hexagonal PdSn(11-20) slab (space group P6_3/mmc), 8.1 Å film; EV93; theoretical band gap: 0.00 eV [lab value: bulk PdSn (B31, Pnma): band gap 0 eV (a metal, no gap)]
orthorhombic Zr3N2(010) slab (space group Immm), 9.0 Å film; HSE; theoretical band gap: 0.00 eV
orthorhombic Mg2PtPd3(100) slab (space group Cmmm), 8.0 Å film; HSE; theoretical band gap: 0.00 eV
Mg4LaIr2 (space group P42/mnm), (100) surface, 8.4 Å film; v2-sregTM; theoretical band gap: 0.00 eV
tetragonal KNaEuNbO5(100) slab (space group P4/nmm), 8.5 Å film; HSEsol; theoretical band gap: 3.42 eV
orthorhombic VRh2Pt(100) slab (space group Ama2), 4.3 Å film; GGA-PBEsol; theoretical band gap: 0.00 eV
irarsite (IrAsS) (space group P2_13); GGA-PBEsol; theoretical band gap: 1.41 eV
tetragonal Pd8Al (space group I4/mmm); r²SCAN; theoretical band gap: 0.00 eV
Mg2Zr2Zn, thin (001)-oriented layer, about 10 Å thick (on the ordered crystal's own axes); GGA-PBEsol; theoretical band gap: 0.00 eV
rhombohedral Pb4CdS3Se2(11-20) slab (space group R3m), 6.2 Å film; HISS (remark: doubtful: the cell's symmetry or starting geometry may have kept it from a lower structure); theoretical band gap: 1.33 eV
orthorhombic LaYPt2 (space group Amm2); r²SCAN; theoretical band gap: 0.00 eV
tetragonal Ta5Rh4Pt(110) slab (space group P4/mmm), 4.0 Å film; HSE; theoretical band gap: 0.00 eV
orthorhombic LaYNi2Ge4(110) slab (space group Amm2), 4.4 Å film; r²SCAN; theoretical band gap: 0.00 eV
tetragonal VHfTaC3(100) slab (space group I4mm), 7.8 Å film; HSE; theoretical band gap: 0.00 eV
cubic GaB3N4 (space group P-43m); DD-r2SCANH; theoretical band gap: 5.70 eV
rhombohedral Sn2AsTe(11-20) slab (space group R3m), 4.1 Å film; SCAN+rVV10; theoretical band gap: 0.00 eV